Calculated properties

Compound & Symmetry & System & Functional & Volume per atom [Å3/atom] \\
\hline
tetragonal N2NbTa3Zr2 & #99 & -1.6% (001) biaxial strain & r2SCAN+SOC & 15.1 \\
hexagonal CaLa2Zn6 & #191 & uniaxial strain ∥ [0001]: -0.75% & DFT-PBEsol & 21.4 \\
tetragonal Al5HfNi2 & #139 & -3% (001) biaxial strain & vdW-DF3-opt1 & 13.8 \\
cubic FeInIr2 & #221 & - & MACE-MPA-0 (machine-learned potential) & 15.6 \\